Computed values

bilayer with magnesium hydroxide on top of bismuth selenide
functional: r2SCAN+rVV10 with HSE06 band edges
remark: unreliable, as it has next to no gap
conduction band offset ΔE_c (positive if lower in Bi₂Se₃): 4.25 eV

bilayer with Mo₀.₂₅W₀.₇₅Te₂ on top of molybdenum ditelluride
functional: r2SCAN+rVV10 with HSE06 band edges
conduction band offset ΔE_c (positive if lower in MoTe₂): 0.125 eV

bilayer with lanthanum oxyiodide on top of MoTeSe
functional: r2SCAN+rVV10 with HSE06 band edges
conduction band offset ΔE_c (positive if lower in MoTeSe): 1.65 eV

bilayer with MoTeS on top of MoSeTe
functional: r2SCAN+rVV10 with HSE06 band edges
remark: unreliable, as it has next to no gap
conduction band offset ΔE_c (positive if lower in MoSeTe): -1.18 eV

HfSSe on MoS2
functional: r2SCAN+rVV10 with HSE06 band edges
conduction band offset ΔE_c (positive if lower in MoS₂): -0.621 eV

bilayer with ZrSeS on top of molybdenum ditelluride
functional: r2SCAN+rVV10 with HSE06 band edges
conduction band offset ΔE_c (positive if lower in MoTe₂): -1.01 eV

bilayer with yttrium oxyiodide on top of tin disulfide
functional: r2SCAN+rVV10 with HSE06 band edges
conduction band offset ΔE_c (positive if lower in SnS₂): 2.51 eV

bilayer with Mo₀.₅W₀.₅S₂ on top of molybdenum ditelluride
functional: r2SCAN+rVV10 with HSE06 band edges
conduction band offset ΔE_c (positive if lower in MoTe₂): -0.240 eV

bilayer with bismuth oxychloride on top of gallium(II) sulfide
functional: r2SCAN+rVV10 with HSE06 band edges
conduction band offset ΔE_c (positive if lower in GaS): -1.16 eV

bilayer with hafnium triselenide on top of MoSi₂N₄
functional: r2SCAN+rVV10 with HSE06 band edges
conduction band offset ΔE_c (positive if lower in MoSi₂N₄): -1.04 eV

bilayer with MoSi₂N₄ on top of mercuric iodide
functional: r2SCAN+rVV10 with HSE06 band edges
conduction band offset ΔE_c (positive if lower in HgI₂): 0.348 eV

bilayer with PbBi₂Te₄ on top of In2Se3-tet
functional: r2SCAN+rVV10 with HSE06 band edges
conduction band offset ΔE_c (positive if lower in In₂Se₃-tet): -0.994 eV

bilayer with hafnium triselenide on top of molybdenum disulfide
functional: r2SCAN+rVV10 with HSE06 band edges
conduction band offset ΔE_c (positive if lower in MoS₂): -0.501 eV

bilayer with tin monoxide on top of molybdenum disulfide
functional: r2SCAN+rVV10 with HSE06 band edges
conduction band offset ΔE_c (positive if lower in MoS₂): 1.89 eV

bilayer with hafnium triselenide on top of SiH
functional: r2SCAN+rVV10 with HSE06 band edges
conduction band offset ΔE_c (positive if lower in SiH): -2.01 eV

LaOBr on PtSTe
functional: r2SCAN+rVV10 with HSE06 band edges
conduction band offset ΔE_c (positive if lower in PtSTe): 1.32 eV